compound  method  remark  thermochemical reaction threshold ΔE(0 K) [eV]
RuClBr₂⁺ + Br + 2e⁻ channel in electron ionization of gaseous RuClBr₃  ωB97M-V//ωB97X-D3(BJ)  not checked against measurements; a ground state's spin is unsure  11.27